## tetragonal CuMo2Ni6 [P42/mnm, No. 136]
r2SCAN meta-GGA results
quadrupole coupling size (Cu): 3.73 MHz
highest NQR line (Cu): 1.88 MHz

## tetragonal CaRh2V [P4/mmm, No. 123]
r2SCAN meta-GGA results
quadrupole coupling size (V): 1.06 MHz
highest NQR line (V): 0.227 MHz
field gradient Vzz (Rh): -3.37 ×10²¹ V/m²
field gradient's asymmetry (Rh): 0.00

## orthorhombic CaCl5NaRb2 [Cmcm, No. 63]
r2SCAN+rVV10 results
quadrupole coupling size (Na): 0.976 MHz
highest NQR line (Na): 0.489 MHz
field gradient Vzz (Ca): 1.77 ×10²¹ V/m²
field gradient's asymmetry (Ca): 0.58
quadrupole coupling size (Ca): 1.75 MHz
highest NQR line (Ca): 0.361 MHz

## monoclinic KNbNd2O6 [C2/m, No. 12]
r2SCAN meta-GGA results
quadrupole coupling size (Nb): 69.1 MHz
highest NQR line (Nb): 11.5 MHz